Computed values

| crystal | symmetry | method | HSE06 direct–fundamental gap difference including SOC [eV] | HSE06 band gap reduction due to spin-orbit coupling [eV] |
|---|---|---|---|---|
| trigonal magnesium indium sulfide | P3m1, No. 156 | HSE06 with spin-orbit coupling | 0.14 | 0.00 |